DFT results

Task: estimate the HSE06 at r²SCAN's lattice result for B on Si's site next to C on Si's site in 3C-SiC (F-43m) (3C polytype, charge +1, Cs symmetry, local vibrational mode: the 2nd highest of 6, mostly of atoms other than the defect's C and B, in a phonon gap) (remark: its lab check passed, but had no case like this; the structure may be metastable in r2SCAN).
Answer: vibrational frequency in the harmonic approximation 719 1/cm

Q: What does r²SCAN give for La migration by the vacancy mechanism in Ti2AlN (P63/mmc) (on Al's site, paired with a vacancy of Al) (remark: this method missed its lab check)?
A: The activation energy of diffusion at a fixed vacancy concentration is 0.08 eV.

Q: What does one-shot HSE06 on r²SCAN+rVV10 orbitals and geometries give for a free-standing (100) slab of polar orthorhombic (Pca21) ZrO2 with 6 cation layers (polar axis [001], bare (1×2) slab, 2 Lu on Zr sites and 1 oxygen vacancy per 51 Å², dopants in the topmost cation layer) (remark: the same calculation in r2SCAN+rVV10 missed its lab check; the doped film is only metastable; the doped film is only metastable with the dopants in the middle; includes a rearrangement of a face with the dopants in the middle)?
A: The segregation energy per Lu atom from the film center, negative if favored is -0.254 eV per Lu.

Q: What does RPBE give for a periodically ordered alloy containing 1 Sn_Ru per 16 Ru lattice sites in ruthenium metal (P63/mmc) (charge-neutral Ru15Sn cell with P-6m2 symmetry)?
A: The average lattice parameter a referred to the host unit cell is 2.758 Å and the average lattice constant ⟨c⟩ in terms of the host cell is 4.366 Å.

Task: estimate the rev-vdW-DF2 result for N adsorbed on Ni/Si-terminated NiSi(010) (axes b < a < c, the most weakly bound atom of an adsorbed layer of 10.4 N atoms/nm² (6 per cell), with the others left on the surface, most stable site).
Answer: largest N-induced displacement of a host atom (all N atoms in the cell combined) 0.82 Å and lattice distortion energy of the host per cell, induced by all N atoms together 3.78 eV

Task: estimate the rev-vdW-DF2 result for the reaction CH2CH* → CH2* + CH* on Mo/Si-terminated tetragonal MoSi2(110) (remark: this method missed its lab check).
Answer: Ea from the adsorbed reactant 0.87 eV

Q: What does r²SCAN give for Fe on B's site in Al7BN8 (Cm) (an ordered alloy)?
A: The closest iron–nitrogen distance, charge state +2 is 1.84 Å, the off-center displacement of Fe (charge state +2) is 0.11 Å, the closest iron–nitrogen distance, charge state +1 is 1.88 Å, the off-center displacement of Fe (charge state +1) is 0.10 Å, the closest iron–nitrogen distance, charge state -1 is 2.05 Å and the off-center displacement of Fe (charge state -1) is 0.10 Å.

Q: What does r²SCAN-D4//ωB97X-D3(BJ) give for the gas-phase abstraction Ga(C2H5)3 + O → Ga(CH3CH)(C2H5)2 + OH (remark: the same calculation in ωB97M-V missed its lab check on activation energies; the saddle lies below the separated products)?
A: The enthalpy barrier at 298 K with respect to the free reactants on the triplet potential energy surface is -147.4 kJ mol⁻¹.